Formula & Symmetry & Case & Theory & Remark & Result & expt. \\
\hline
CdCuAl4O8 & F-43m & -1% biaxial strain in the (001) plane & vdW-DF & - & maximum site-projected spin moment 0.585 μ_B & - \\
ordered W0.5Mo0.5Zn6 & R-3m & ε_biax = -4.5% in the (0001) plane, all other strains zero & DFT-PBE & doubtful & D(E) averaged from about 0.4 eV below to about 0.4 eV above EF 0.360 states/eV per atom; spin polarization near the Fermi level -9.68 % & - \\
TlGaBi2 & P4/mmm & - & DFT-PBEsol & - & D(E) averaged from about 0.2 eV below to about 0.2 eV above EF 0.605 states/eV per atom & - \\
GeSiN2O & P21 & +2.25% biaxial strain in the (100) plane, other dimensions held & HSEsol & - & computed minimum direct energy gap 4.708 eV & - \\
In2PSb & R3m & at 2 GPa & DFT-PBE & - & cell volume per atom 30.3 Å3/atom & - \\
phosphorus triiodide & R-3 & - & r²SCAN+D3(BJ) & - & calculated density 4.316 g/cm3; mean nearest-neighbor separation 2.490 Å; cell length a 7.113 Å; unit-cell parameter c 21.68 Å; mean distance between the phosphorus site and the 6 closest atoms 3.027 Å & PI3 (hexagonal, P63): density = 4.18 g/cm³ (X-ray density) \\
ordered PbZr0.5Ti0.5O3 & Fm-3m & - & DFT-PBE & - & computed band gap 2.44 eV & - \\
rhombohedral BTO & - & +1.6% [0001] uniaxial strain, lateral dimensions fixed & GW (G₀W₀@LDA) & - & computed band gap 4.17 eV & BaTiO3 (perovskite): band gap = 3.2 eV (approximate, undoped) \\
ordered SrHf0.5Ti0.5O3 & Amm2 & under biaxial strain of -2% in the (001) plane & revPBE & doubtful & me* 1.75 mₑ & - \\
Mo2SeS3 & - & sheet, +1.2% uniaxial strain along a shortest lattice vector & DFT-PBEsol & - & cell length a 3.209 Å; lattice parameter b 5.473 Å; mean nearest-neighbor separation 2.407 Å; thickness d from the bottommost to the topmost atom 3.262 Å; shortest center-to-vertex distance in the Mo coordination polyhedron 2.380 Å; maximum distance from Mo to its first-shell neighbors 2.520 Å & - \\
Ag3Cu2In & P-6m2 & - & DFT-PBE & - & E_f 0.12 eV/atom & - \\
PdPtGeSi & Pm & - & DFT-r2SCAN & - & D(E) averaged from about 0.4 eV below to about 0.4 eV above EF 0.245 states/eV per atom & - \\
ordered InTe0.5S0.5 & Ima2 & - & DFT-PBE & - & cell length a 6.880 Å; lattice parameter b 8.442 Å; unit-cell parameter c 8.316 Å; calculated density 5.353 g/cm3; mean nearest-neighbor separation 2.828 Å; shortest center-to-vertex distance in the Te coordination polyhedron 2.841 Å & - \\
wurtzite GaN & P63mc & -1% biaxial strain in the (0001) plane & DFT-PBE & - & cell length a 3.186 Å; unit-cell parameter c 5.267 Å; calculated density 6.005 g/cm3; mean nearest-neighbor separation 1.955 Å; shortest center-to-vertex distance in the Ga coordination polyhedron 1.955 Å; maximum distance from Ga to its first-shell neighbors 1.972 Å & unstrained GaN (2H, P63mc): a = 3.19, c = 5.18 Å; unstrained GaN (wurtzite, P63mc): density = 6.1 g/cm³ (300 K) \\
Si3CSn2 & P3m1 & - & PET-OMat-S (machine-learned potential) & - & cell volume per atom 21.3 Å3/atom & - \\
YbMg2SbBi & P3m1 & ε_[0001] = -1.5%, uniaxial & SCAN & - & me* 0.25 mₑ & - \\